[ωB97X-D3(BJ)] gaseous XeF3⁻, singlet, anion of: xenon trifluoride: distance from the Xe centre to the nearest ligand F atom = 1.995 Å, longest Xe–F distance from the central atom to a ligand = 2.494 Å, smallest F–Xe–F valence angle = 73 degrees, widest F–Xe–F angle = 165 degrees
[ωB97X-D3(BJ)] gaseous XeF3⁺, singlet, cation of: xenon trifluoride: distance from the Xe centre to the nearest ligand F atom = 1.830 Å, longest Xe–F distance from the central atom to a ligand = 1.870 Å, smallest F–Xe–F valence angle = 83 degrees, widest F–Xe–F angle = 167 degrees